DFT results

near-interface V_P, fully strained (pseudomorphic) In0.5Ga0.5P on GaAs(001), distance into In0.5Ga0.5P from interface 1: 3.5 Å, first coordination shell of 2 Ga and 2 In by HSE06 (remark: one site in one model; this method missed its lab check) -> vertical trap level above EV of GaAs, charge state +1 → 0 1.27 eV, E_relax after vertical transition (+1 → 0) 0.45 eV, vertical trap level above EV of GaAs, charge state 0 → +1 0.46 eV, E_relax after vertical transition (0 → +1) 0.37 eV, ΔQ between the relaxed geometries of charge states +1 and 0 4.8 amu^½ Å